DFT results

180° domain wall on (010) in ferroelectric orthorhombic Pca2_1 Hf0.5Zr0.5O2 with Y substituted for Hf at the wall, with the tetragonal pattern kept and the polar layers in register, cations ordered in planes that alternate along c, at -1% biaxial strain across the polar axis, charge -1, defect at (0, 0, 0) of the non-polar parent's cell, one defect per 53 Å² of wall
functional: LDA on r²SCAN+rVV10 geometries
remark: not checked against measurements; uncorrected for its images' field, which can attract the wall
absolute value of the defect energy difference between the two domains: 0.000 eV